formula & symmetry & theory & result \\
\hline
Cl$_{6}$In$_{2}$NaNp & C2/m, no. 12 & r2SCAN+rVV10 shifted to the HSE06 gap & refractive index at long wavelengths 1.88; electronic permittivity 3.54; refractive index at 589 nm 1.93; birefringence at long wavelengths 0.013; birefringence at 589 nm 0.018; Abbe number 22 \\
KCuTiTeSe2 & Cmcm & r2SCAN+rVV10 & volume 25 Å³ per atom \\
α-C$_{4}$CoN$_{6}$ & - & r2SCAN & elastic constant (C11) 8.3 GPa; elastic constant (C12) 8.1 GPa; elastic constant (C13) 12.7 GPa; elastic constant (C22) 23.0 GPa; elastic constant (C23) 24.6 GPa; elastic constant (C33) 145 GPa \\
AsCTiV & P6$_{3}$mc, no. 186 & r2SCAN & states at the Fermi level 0.20 per eV per atom \\